## orthorhombic CaRhIn₄ (No. 51), r2SCAN-relaxed structure, b < c < a
LAK results
product ρλ of resistivity and mean free path (constant mean free path, along a): 40.0 ×10⁻¹⁶ Ω m²
product ρλ of resistivity and mean free path (constant mean free path, along b): 20.2 ×10⁻¹⁶ Ω m²
product ρλ of resistivity and mean free path (constant mean free path, along c): 35.5 ×10⁻¹⁶ Ω m²
product ρλ of resistivity and mean free path (constant mean free path, from the conductivity's mean over directions): 29.2 ×10⁻¹⁶ Ω m²

## P21/c ZrO₂ with 3.12% of the cations replaced by C, zero stress, one Zr₃₁CO₆₄ special quasirandom structure (SQS)
DFT (r2SCAN) results
remark: not checked against measurements
mean optical permittivity: 4.76

## cubic CdTe (cadmium telluride) (No. 216), under uniaxial tension along [111], all other stress components relaxed
DFT (r2SCAN) results
strain energy (at 15% tensile strain): 116.8 meV/atom
strain energy (at 15.7% tensile strain): 125.8 meV/atom
strain energy (at 16.2% tensile strain): 133.8 meV/atom
strain energy (at 16.9% tensile strain): 142.2 meV/atom
strain energy (at 17.5% tensile strain): 150.4 meV/atom

## dehydrated a-SiO₂ (strained, exposed Si sites, 1.4 free OH nm⁻²), C atom (in CH3; bonded to 3 H, and to Si of the surface) of reacted AlMe3 (split into C2H6Al (on O) and CH3 (on Si)), coverage 0.69 × 10¹⁴ cm⁻²
r2SCAN on r2SCAN+rVV10 geometries results
remark: one small patch, and a learned potential made the glass; the surface is metastable, as it has a lower form; other products may be lower
Bader charge of C (ground state): -0.83 e
Bader charge of C (with the core hole, counting its charge): -1.46 e
adsorbate's gain of Bader electrons with the core hole (which overstates the charge transfer): 0.21

## amorphous oxide with a metal composition of In:Ga:Zn = 2:1:1, Zn atom (bonded to 4 O at 1.92 to 2.06 Å), quenched, defect-free, sample ID 6
HSE06 on r2SCAN geometries results
remark: such values missed their lab check; a learned potential made the glass
quadrupole coupling C_Q of ⁶⁷Zn: 13.6 MHz

## polar o-phase (Pca21) ZrO₂ (001) film with 2 layers of metal ions and vacuum on both sides, c as the polar axis, unpassivated, surface polarity assigned as cleaved
r2SCAN+rVV10 results
remark: not checked against measurements; the film left that phase as it relaxed, and what it became depends on the search
mean bond length of O bound to 2 cations (at the polarization's negative face): 2.02 Å
mean Bader charge of O bound to 2 cations (at the polarization's negative face): -1.28 e
mean bond length of O bound to 3 cations (at the polarization's negative face): 2.09 Å
mean Bader charge of O bound to 3 cations (at the polarization's negative face): -1.32 e

## gaseous pyrazole
ωB97M-V//ωB97X-D3(BJ) results
change in the cation's energy on relaxing from the neutral's geometry: -0.26 eV

## lone Li adatom on a suspended 1H-MoS₂ sheet, one layer thick, strained 4% in biaxial tension, with two nearest S vacancies on opposite surfaces, at the highest point of the minimum-energy path through the sheet
r2SCAN+rVV10 results
distance from the sheet's mid-plane: 0.00 Å
Bader charge of Li: 0.84 e
Hirshfeld moment of Li: 0.06 μB
net spin moment: 1 μB
shortest Li-Mo distance: 2.53 Å
deformation energy of the sheet: 2.22 eV

## MoSi2 (I4/mmm), free-standing 0.68 nm thick (110) film, 3 atomic layers, with 5.6 Cl atoms/nm² adsorbed in an ordered layer on the top face
PBEsol on rescaled r2SCAN geometries results
density of states at the Fermi level (per atom of the conductor): 0.768 states/(eV atom)

## orthorhombic HfO₂ (hafnium oxide) (No. 29), Agᵢ defect
r2SCAN with HSE06 band edges results
remark: a lower state may be missing; the carriers may be the host's own; such peaks were too low in GaN
emission peak if radiative (hole capture at charge -1): 3.13 eV

## bare Mo(110), N atom (bonded to O, and to 3 Mo of the surface) of intact adsorbed NO, coverage 0.89 per nm²
r2SCAN+rVV10 results
bond length N-O: 1.45 Å
shortest bond length N-Mo (to the surface): 1.98 Å
longest bond length N-Mo (to the surface): 2.21 Å
height above the adsorbate-free surface's top heavy atom: 1.2 Å

## N at the Σ3(111)[11̄0] symmetric tilt CTB of fcc Rh, interstitial solute, N/A = 5.33 nm⁻²
LAK + Landauer transport results
remark: the same calculation in r2SCAN missed its lab check on pure metals' clean boundaries; the solute hardly binds there; the solute's site lies off the boundary plane; may not be converged
specific resistance added to the clean boundary's: 0.246 fΩ m²
specific resistance: 0.313 fΩ m²
mean electron reflection probability: 41.1 %
Landauer conductance per area: 1.314 ×10¹⁵ S/m²